r2SCAN meta-GGA gives La2Zn3Ga (Fmmm) a nearest neighbours (Zn–Ga) of 2.56 Å and a nearest neighbours (La–Zn) of 3.23 Å.
r2SCAN meta-GGA predicts that ZrFeSb (P63mc) has a nearest neighbours (Fe–Sb) of 2.63 Å and a nearest neighbours (Zr–Fe) of 2.72 Å.
r²SCAN+rVV10 gives Sr5Ag2Bi5 (C2/m, monoclinic) a nearest neighbours (Ag–Bi) of 2.84 Å, a nearest neighbours (Bi–Bi) of 3.23 Å, a nearest neighbours (Sr–Ag) of 3.37 Å and a nearest neighbours (Sr–Bi) of 3.41 Å.
r2SCAN meta-GGA predicts that Ti5MoGa2 (P-4m2, tetragonal) has a nearest neighbours (Ti–Mo) of 2.50 Å, a nearest neighbours (Ti–Ti) of 2.52 Å and a nearest neighbours (Ti–Ga) of 2.76 Å.
r2SCAN meta-GGA predicts that CmTa2O7 (C2/m, monoclinic) has a nearest neighbours (Ta–O) of 1.90 Å and a nearest neighbours (Cm–O) of 2.34 Å.
r²SCAN+rVV10 predicts that BaTa2S6 (C2/m, monoclinic) has a nearest neighbours (Ta–S) of 2.26 Å and a nearest neighbours (Ba–S) of 3.07 Å.
r2SCAN meta-GGA predicts that Cs2AgH3 (C2/c, monoclinic) has a nearest neighbours (Ag–H) of 1.79 Å and a nearest neighbours (Cs–H) of 3.11 Å.
r2SCAN meta-GGA gives HfRhIrGa (I-4m2, tetragonal) a nearest neighbours (Hf–Ir) of 2.73 Å, a nearest neighbours (Hf–Rh) of 2.73 Å and a nearest neighbours (Rh–Ga) of 2.73 Å.
r2SCAN meta-GGA gives ScNbNi2Sn2 (R3m) a nearest neighbours (Nb–Ni) of 2.49 Å, a nearest neighbours (Ni–Sn) of 2.54 Å and a nearest neighbours (Sc–Ni) of 2.63 Å.
r2SCAN meta-GGA gives Li2TlInF6 (R-3, rhombohedral) a nearest neighbours (Li–F) of 1.81 Å, a nearest neighbours (In–F) of 2.08 Å and a nearest neighbours (Tl–F) of 2.78 Å.
r2SCAN meta-GGA gives Ce2Pt2Cd (P4/mbm) a nearest neighbours (Ce–Pt) of 2.91 Å and a nearest neighbours (Pt–Cd) of 3.06 Å.
r2SCAN meta-GGA gives Er4Os7Ge6 (Im-3m, cubic) a nearest neighbours (Os–Ge) of 2.58 Å and a nearest neighbours (Er–Os) of 2.93 Å.
r²SCAN+U+rVV10 gives MgV6O5F19 (P1) a nearest neighbours (V–O) of 1.59 Å, a nearest neighbours (V–F) of 1.70 Å and a nearest neighbours (Mg–F) of 1.87 Å.
r2SCAN meta-GGA predicts that SrCdAsH (P63mc, hexagonal) has a nearest neighbours (Cd–H) of 1.88 Å, a nearest neighbours (Sr–H) of 2.65 Å and a nearest neighbours (Cd–As) of 2.69 Å.
r²SCAN+U gives Co2O3 (Pbca, orthorhombic) a nearest neighbours (Co–O) of 1.87 Å.
r2SCAN meta-GGA predicts that YRh6Ge4 (P-6m2, hexagonal) has a nearest neighbours (Rh–Ge) of 2.45 Å and a nearest neighbours (Y–Ge) of 3.10 Å.
r²SCAN+rVV10 predicts that Bi2ZnS4 (Fd-3m, cubic) has a nearest neighbours (Zn–S) of 2.37 Å and a nearest neighbours (Bi–S) of 2.81 Å.
r2SCAN meta-GGA gives LiSrB9O15 (R3c, rhombohedral) a nearest neighbours (B–O) of 1.35 Å, a nearest neighbours (Li–O) of 1.98 Å and a nearest neighbours (Sr–O) of 2.71 Å.
r2SCAN meta-GGA gives PrMn4Al8 (I4/mmm, tetragonal) a nearest neighbours (Mn–Mn) of 2.56 Å, a nearest neighbours (Mn–Al) of 2.60 Å and a nearest neighbours (Pr–Al) of 3.10 Å.
r²SCAN+U predicts that Mg30CoAlO32 (P4/mmm, tetragonal) has a nearest neighbours (Al–O) of 1.87 Å, a nearest neighbours (Mg–O) of 2.01 Å and a nearest neighbours (Co–O) of 2.18 Å.
r²SCAN+rVV10 gives Ga2Te5 (Cmc21) a nearest neighbours (Ga–Te) of 2.57 Å and a nearest neighbours (Te–Te) of 3.01 Å.
r2SCAN meta-GGA predicts that Ti12NiGa3 (Pmmm, orthorhombic) has a nearest neighbours (Ti–Ti) of 2.41 Å, a nearest neighbours (Ti–Ni) of 2.73 Å and a nearest neighbours (Ti–Ga) of 2.81 Å.
r²SCAN+rVV10 predicts that HgSc2Se4 (Fd-3m) has a nearest neighbours (Hg–Se) of 2.64 Å and a nearest neighbours (Sc–Se) of 2.70 Å.
r2SCAN meta-GGA predicts that Ba3SrTc2N6 (P-3m1, trigonal) has a nearest neighbours (Tc–N) of 1.77 Å, a nearest neighbours (Sr–N) of 2.56 Å and a nearest neighbours (Ba–N) of 2.76 Å.
r2SCAN meta-GGA predicts that CaScAuZn (P4mm, tetragonal) has a nearest neighbours (Sc–Au) of 2.85 Å, a nearest neighbours (Sc–Zn) of 2.88 Å and a nearest neighbours (Ca–Zn) of 3.20 Å.
r2SCAN meta-GGA predicts that Hf4Bi2AsP (P-3m1, trigonal) has a nearest neighbours (Hf–P) of 2.58 Å, a nearest neighbours (Hf–As) of 2.65 Å and a nearest neighbours (Hf–Bi) of 2.99 Å.
r2SCAN meta-GGA predicts that HoBi2O4Cl (P4/mmm, tetragonal) has a nearest neighbours (Bi–O) of 2.22 Å, a nearest neighbours (Ho–O) of 2.36 Å and a nearest neighbours (Bi–Cl) of 3.38 Å.
r2SCAN meta-GGA predicts that Sr3Ag9Ga2 (Immm, orthorhombic) has a nearest neighbours (Ag–Ga) of 2.68 Å, a nearest neighbours (Ag–Ag) of 2.75 Å and a nearest neighbours (Sr–Ag) of 3.24 Å.
r2SCAN meta-GGA predicts that MnRu5Ga6 (Immm) has a nearest neighbours (Ru–Ga) of 2.53 Å and a nearest neighbours (Mn–Ga) of 2.68 Å.
r²SCAN+rVV10 predicts that KSbSe2 (P-1) has a nearest neighbours (Sb–Se) of 2.56 Å and a nearest neighbours (K–Se) of 3.22 Å.
r2SCAN meta-GGA gives SmCoGa4 (Cmcm, orthorhombic) a nearest neighbours (Co–Ga) of 2.30 Å, a nearest neighbours (Ga–Ga) of 2.54 Å and a nearest neighbours (Sm–Ga) of 3.01 Å.
r2SCAN meta-GGA predicts that Sr2YTaO6 (C2/m) has a nearest neighbours (Ta–O) of 1.99 Å, a nearest neighbours (Y–O) of 2.23 Å and a nearest neighbours (Sr–O) of 2.50 Å.